First-principles data

compound  symmetry  system  theory  remark  result
cluster of 6 Cu atoms on freestanding single-layer MoS2 with one S vacancy per 16 top-layer S sites  -  energetically best mounded or standing shape  r2SCAN+rVV10  -  r_min(Cu-Cu) within the cluster 2.36 Å; closest contact with a surface S atom 2.22 Å; Σq_Bader over the cluster atoms 0.85 e; Hirshfeld-partitioned net spin moment on the supported cluster 0.6 Bohr magnetons; cluster adhesion energy referenced to the unrelaxed gas-phase cluster in its supported shape (positive means bound) 6.11 eV
hafnium zirconate  No. 7  point defect Mg_Hf, total magnetic moment 1 μB for q = -1 and 0 μB for q = -2  HISS  one charge is never the lowest (negative U); such values missed their lab check  Eem^vert (e⁻ capture, initial q = -1) 3.25 eV; vertical photoionisation energy for electron release from charge state -2 6.34 eV
aqueous oxidation of the Ge-Ge bond of GeH2(GeH3)-GeH3 (a cluster model of germanium) by peracetic acid with HF  -  microsolvated by 3 additional waters, 1 M etchant with its components preassociated, oxidation in a single step  r2SCAN-D4/SMD//B3LYP-D4  this method missed its lab check; B3LYP-D4 and ωB97M-V disagree, so the saddle may be misplaced; ωB97M-V's barriers for Ge and SiGe are far above those from measured etch rates  activation free energy at 25 °C (largest rise from the reactants or any earlier minimum) 88.7 kJ/mol; log₁₀(k_TST/s⁻¹) per bond (25 °C, [preassociated etchant] = 1 M) -2.8
In_Si in CoSi(100) (Co/Si-terminated, site depth 0.6 Å)  -  In displaced from the lattice site after relaxation  BEEF-vdW on rescaled rev-vdW-DF2 geometries  the same calculation in rev-vdW-DF2 missed its lab check on pure metals; the clean slab may be magnetic  reaction energy of In-for-Si substitution by InH3 gas, with 3/2 H2(g) and solid Si as by-products -0.80 eV
a-SiO2 with OH coverage of 4.1 nm⁻²  -  C atom (in a molecule with no bond to the surface; bonded to 2 H, C and S) of intact adsorbed BuSH, adsorption density 0.69 nm⁻²  r2SCAN on r2SCAN+rVV10 geometries  one small patch, and a learned potential made the glass; the surface is metastable, as it has a lower form  atoms-in-molecules (AIM) charge on C in the ground state -0.07 e; q_Bader(C) with the core hole (hole charge included) -1.08 e; Bader electron gain ΔN of the adsorbate in response to core ionization (overestimates the transferred charge) 0.08
gaseous WF4Cl⁺  -  cation of: chlorotetrafluorotungsten  ωB97M-V//ωB97X-D3(BJ)  -  multiplicity of the electronic ground state 1
hydrogenated amorphous silicon carbonitride (a-SiCN:H, 39 at.% H, Si36N22C28H54 cell)  -  reaction Si-CH3 + HCl → Si-Cl + CH4 of one molecule with one Si-CH3 bond, one bond selected for low ETS, r = 1.87 Å, θ(Si–C–X) = 111°/111°/112°, nearest neighbors of attacked Si: 1 N and 3 C, of leaving C: 3 H and 1 Si  r2SCAN+rVV10  barely checked against measurements; the glass is a bond-switching model; probably about 0.2 eV too low, to judge by coupled cluster on molecules; the highest of 2 saddles; a higher saddle may lie on the way  reaction barrier measured from the free molecule and the empty glass 0.57 eV; transition-state energy above the molecule's lowest state beside the bond 0.85 eV
adsorbed cyclo[CH2CH2CH2CH2CH2CH2CH2CH2] on the Al-terminated θ-CuAl2(001) surface  -  -  rev-vdW-DF2  this method missed its lab check on binding energies  free energy of adsorption with harmonic vibrational contributions at 200 °C and 10 Pa 0.67 eV; free energy of adsorption with harmonic vibrational contributions at 300 °C and 10 Pa 0.91 eV; free energy of adsorption with harmonic vibrational contributions at 400 °C and 10 Pa 1.15 eV
bare ZrO2(-111) slab of the monoclinic polymorph  -  reaction Hf(NEtMe)4 → Hf(NEtMe)3* + NEtMe* (dissociative adsorption), lateral cell area of 1.33 nm²  HSE06-D3(BJ)//r2SCAN+rVV10  r2SCAN+rVV10 missed its lab check on barriers; a lower path may exist; crowded by its periodic images  transition-state energy relative to the separated reactants -2.95 eV; energy barrier of the reverse step 0.30 eV
first transition state in the aqueous cleavage of the B-O bond of B(OH)2-OSi(OH)3 (a cluster model of borosilicate glass) by H3PO4  -  3 further explicit waters, etchant at 1 mol/L, associative path; at this point: B-O forms  ωB97M-V/SMD//B3LYP-D4  -  Wiberg bond index of the B–O bond to the leaving group 0.89; IAO atomic charge at the B centre 0.91 e; IAO charge on the leaving O -0.87 e; Wiberg bond index of the forming B–O bond 0.30
amorphous In-Ga-Zn oxide (In:Ga:Zn = 2:1:1)  -  O atom (neighbours Zn at 1.92 Å (which has 4 O), Zn at 1.95 Å (4 O), In at 2.15 Å (6 O), Ga at 2.19 Å (5 O); 3.09 Å from the defect) at an O vacancy holding one H (charge +1; as H on metal; the missing O was bonded to 1 Ga and 2 Zn; nearest metals Ga at 1.9 Å, Zn at 2.0 Å, Zn at 2.8 Å, Zn at 3.0 Å and Zn at 3.3 Å)  HSE06 on r2SCAN geometries  such values missed their lab check; a learned potential made the glass  ¹⁷O quadrupole coupling constant (C_Q) 2.13 MHz; quadrupolar asymmetry 0.72
H at the Rh(111)/TiN(111) coincidence interface with N-terminated TiN  -  solute coverage 1 atom per 1.00 nm², 16:13 coincidence cell, 13.9° rotation, TiN strained -0.4% and -0.4%  PBEsol  the same calculation in r2SCAN missed its lab check; an idealized interface, with no sites tried inside the TiN  Rice-Wang change in work of separation per solute atom, solute on the TiN fracture surface (negative if embrittling) -1.57 eV
H-substituted O site in an a-Al2O3 layer stack contacted by TiN(001) electrodes  -  1.9 Å from the outermost electrode layer at interface 1, site with 3 Al + 1 Ti nearest neighbours, areal density 8.6×10¹³ cm⁻²  LAK  one site in one model; includes another atom's leaving its site; includes a wider rearrangement of the stack; another form of the defect shifts it differently; only its sign was checked against measurements  electron injection barrier shift (positive = EWF increase) 0.18 eV
Ir  Fm-3m  B step (close-packed, with a triangular microfacet) on the (111) surface, unreconstructed, one layer high, from the vicinal (553) surface with terraces 10.2 Å wide  r2SCAN+rVV10 on rescaled PBEsol geometries  this method missed its lab check  formation energy per step-edge period 648 meV; ledge energy per unit length 238.0 meV/Å
slab model of the monoclinic HfO2 (-111) surface (P21/c, free-standing, 6 cation layers)  -  bare, doped with 1 La for Hf and 1 F for O per 44 Å² cell, dopants in the middle layers  r2SCAN+rVV10  not checked against measurements  solution energy (taking up hexagonal La2O3 and HF and giving off monoclinic HfO2 and H2O) 0.288 eV per La; magnitude of the dopant-induced change in the vacuum potential step across the slab 0.43 eV
unpassivated silicon (100) in the p(2×2) tilted-dimer structure  -  Cl atom (in CH3Cl2Si; bonded to Si; one of 2 alike) of reacted SiMeCl3 (split into CH3Cl2Si (on Si) and Cl (on Si)), adsorption density 0.85 nm⁻²  r2SCAN ΔSCF on r2SCAN+rVV10 geometries  its lab check passed, but had no case like this; other products may be lower  EB(Cl 2p3/2) (adsorbate-free surface E_vac = 0, calibrated to one experimental line) 204.71 eV